Computed values

CaPb$_2$SnTe$_4$ (P2/m) / MACE-MPA-0 (machine-learned potential) / shear modulus (Hill average) 21.01 GPa / Young's modulus (Hill average) 53.04 GPa / Poisson's ratio (Hill average) 0.263 / longitudinal speed of sound in a polycrystal 3.160 km/s / transverse speed of sound in a polycrystal 1.793 km/s / elastic Debye temperature 182.5 K